DFT results

- Br4 Cs1 Tl3 (Pm-3m), temperature: 600, bands: hse06, doping: 21: Boltzmann transport at a constant relaxation time (r²SCAN's bands fitted to HSE06's, with spin-orbit coupling) peak power factor with electrons at 600 K for 10 fs 12.3 μW/(cm K²), peak power factor with electrons at 600 K for 10 fs along the best axis 12.3 μW/(cm K²), ratio of the best axis's peak power factor with electrons at 600 K to the worst axis's at that doping 1.0, Seebeck coefficient with 10²¹ holes per cm³ at 600 K from the bands alone 78 μV/K, conductivity mass with 10²¹ holes per cm³ at 600 K 0.70 mₑ, complexity factor with 10²¹ holes per cm³ at 600 K 2.7